Calculated properties

formula  case  theory  remark  reaction energy from total electronic energies [eV]  Gibbs reaction energy at 200 °C, all gases at 1 bar each [eV]  Gibbs reaction energy at 300 °C, all gases at 1 bar each [eV]  Gibbs reaction energy at 400 °C, all gases at 1 bar each [eV]
reaction Ni(iPr-dad)2(g) + 10/3 (CH3)2NNH2(g) → Ni(s) + 32/3 CH3NCH2(g) + 4/3 CH4(g)  iPr-dad: 1,4-diisopropyl-1,4-diazabutadiene  optB88-vdW//rev-vdW-DF2  this method missed its lab check, putting depositions too far uphill  5.85  -1.65  -3.00  -4.36
reaction Mo2N(s) + NH3(g) → 2 MoN(s) + 3/2 H2(g)  -  r2SCAN+rVV10//rev-vdW-DF2  not checked against measurements  -0.24  -0.60  -0.61  -0.63
reaction Ti(N(CH3)2)2Cl2(g) + 2 SiHCl3(g) + 2 H2(g) → TiSi2(s) + 2 CH3NCH2(g) + 8 HCl(g)  -  RPBE//rev-vdW-DF2  this method missed its lab check, putting depositions too far uphill  8.31  4.66  3.98  3.30
reaction Ru(dmpd)2(g) + 13 O3(g) → Ru(s) + 14 CO2(g) + 11 H2O(g)  dmpd: 2,4-dimethylpentadienyl  RPBE//rev-vdW-DF2  this method missed its lab check, putting depositions too far uphill  -99.28  -106.22  -107.78  -109.31
the reaction Co(CH2CHCH2)(CO)3(g) + 1/4 chd(g) → Co(s) + 3/4 C6H6(g) + 3 CO(g) + 5/4 H2(g)  chd: 1,3-cyclohexadiene  RPBE//rev-vdW-DF2  this method missed its lab check, putting depositions too far uphill  1.97  -0.75  -1.24  -1.72
reaction TiCpCl3(g) + 15 AlH(CH3)2(g) → Al3Ti(s) + AlCp(g) + 10 Al(CH3)3(g) + AlCl3(g) + 15/2 H2(g)  -  r2SCAN+rVV10//rev-vdW-DF2  this method missed its lab check, putting depositions too far uphill  -6.28  -6.62  -6.74  -6.86
reaction Co(CH2CHCH2)(CO)3(g) + 4 SiH3Cl(g) → CoSi2(s) + 2 SiCl2(g) + 3/2 C2H2(g) + 3 CO(g) + 7 H2(g)  -  optB88-vdW//rev-vdW-DF2  this method missed its lab check, putting depositions too far uphill  6.98  1.02  -0.06  -1.15
the reaction 3 AlH3(N(CH3)3)(g) + WF6(g) → W(s) + 3 AlHF2(g) + 3 N(CH3)3(g) + 3 H2(g)  -  r2SCAN+rVV10//rev-vdW-DF2  this method missed its lab check, putting depositions too far uphill  -3.48  -7.16  -7.86  -8.56
reaction MoO2Br2(g) + 5 SiH2I2(g) → MoSi2(s) + SiBr2(g) + 2 SiO(g) + 5/2 H2(g) + 5 HI(g) + 5 I(g)  -  optB88-vdW//rev-vdW-DF2  this method missed its lab check, putting depositions too far uphill  14.00  8.49  7.41  6.34
reaction 1/2 ZrSi2(s) + SiH2I2(g) → 2 Si(s) + 1/2 ZrI4(g) + H2(g)  -  RPBE//rev-vdW-DF2  this method missed its lab check, putting depositions too far uphill  -0.36  -0.57  -0.61  -0.65
the reaction Pt(acac)2(g) + 23 H2O2(g) → Pt(s) + 10 CO2(g) + 30 H2O(g)  acac: acetylacetonate  optB88-vdW//rev-vdW-DF2  this method missed its lab check, putting depositions too far uphill  -71.28  -82.26  -84.42  -86.52
reaction Cu(acac)2(g) + 3/2 [AlI3]2(g) + 5/2 H2(g) → CuAl(s) + 2 Al(acac)I2(g) + 5 HI(g)  acac: acetylacetonate  RPBE//rev-vdW-DF2  this method missed its lab check, putting depositions too far uphill  0.18  -1.35  -1.63  -1.91
reaction Cu(hfac)(vtms)(g) + Al(CH3)3(g) → Cu(s) + Al(hfac)(CH3)2(g) + vtms(g) + CH3(g)  hfac: hexafluoroacetylacetonate, vtms: vinyltrimethylsilane, SiC5H12  RPBE//rev-vdW-DF2  this method missed its lab check, putting depositions too far uphill  -0.13  -0.92  -1.07  -1.21
the reaction Mo(PhMe)2(g) + 20 CH3CH(CH3)OH(g) → Mo(s) + 20 CH3C(CH3)O(g) + 14 CH4(g)  -  RPBE//rev-vdW-DF2  this method missed its lab check, putting depositions too far uphill  -5.43  -18.20  -20.46  -22.70
reaction Cu(P(CH3)3)(acac)(g) + 7 AlH(CH3)2(g) → CuAl2(s) + Al(acac)(CH3)2(g) + 4 Al(CH3)3(g) + P(CH3)3(g) + 7/2 H2(g)  acac: acetylacetonate  optB88-vdW//rev-vdW-DF2  this method missed its lab check, putting depositions too far uphill  -5.67  -5.59  -5.60  -5.61
reaction RhF6(g) + 2 Al(CH3)2Cl(g) + 3 H2(g) → RhAl(s) + Al(CH3)Cl2(g) + 3 CH3(g) + 6 HF(g)  -  rev-vdW-DF2  this method missed its lab check, putting depositions too far uphill  -3.87  -6.49  -7.06  -7.62
reaction 5 Ti(CH3)Cl3(g) + 27/2 Si2Cl6(g) + 5/2 H2(g) → Ti5Si3(s) + 24 SiCl4(g) + 5 CH4(g)  -  optB88-vdW//rev-vdW-DF2  this method missed its lab check, putting depositions too far uphill  -2.28  -5.15  -5.74  -6.28
reaction RuCp2(g) + 17/7 Al(CH3)3(g) → RuAl(s) + 10/7 Al(CH3)2Cp(g) + CpH(g) + 1/2 H2(g) + 16/7 CH4(g)  -  rev-vdW-DF2  this method missed its lab check, putting depositions too far uphill  -2.02  -2.80  -2.96  -3.11
reaction 2 NiCp(NO)(g) + 3 Al(CH3)3(g) + 21/2 H2(g) → Ni2Al3(s) + 2 CpH(g) + 9 CH4(g) + 2 NH3(g) + 2 H2O(g)  -  optB88-vdW//rev-vdW-DF2  this method missed its lab check, putting depositions too far uphill  -15.01  -12.41  -12.24  -12.03
the reaction 2 AlH3(N(CH3)3)(g) + NiCp(NO)(g) → NiAl(s) + AlCp(g) + 2 N(CH3)3(g) + 1/2 H2(g) + NH3(g) + H2O(g)  -  rev-vdW-DF2  this method missed its lab check, putting depositions too far uphill  -3.74  -5.05  -5.39  -5.72